{"compound": "PtNi5Al6", "space_group": "P4/mmm", "method": "v2-sregTM", "density of states within about 0.4 eV of the Fermi level [states/eV per atom]": 0.422}
{"compound": "Si4Sn3Ge", "space_group": "P-43m", "method": "DFT (r2SCAN)", "energy of formation [eV per atom]": 0.14}
{"compound": "ordered GaP0.2Sb0.8", "space_group": "Imm2", "method": "PET-MAD-S 1.6 (machine-learned potential)", "elastic Debye temperature [K]": 275.8}
{"compound": "TaSn3S4Se4", "space_group": "P2/m", "system": "As substituting for S (next to 2 Sn and 1 Ta), 1 in 8", "method": "HSE06+D3(BJ)", "substitution energy [eV]": 1.67}